Simulation summary

formula	symmetry	theory	result
TiCl3	C2/m	r2SCAN+U+rVV10	hole density of states mass 9.3 m_e; effective density of valence states at 300 K 7.1e+20 per cm³; distance to the next valence band of its spin 0.01 eV
RuRh2Zn	P4/mmm	r2SCAN	states at the Fermi level 0.57 per eV per atom
Pd2SbTe2	C2/m	r2SCAN	nearest neighbours (Pd–Sb) 2.69 Å; nearest neighbours (Pd–Te) 2.70 Å
Ag3TaSe4	P-43m	r2SCAN + SOC	valence split off energy 0.063 eV; valence spin splitting 0.00 meV; conduction spin splitting 13 meV; conduction spin splitting coefficient α 0.21 eV Å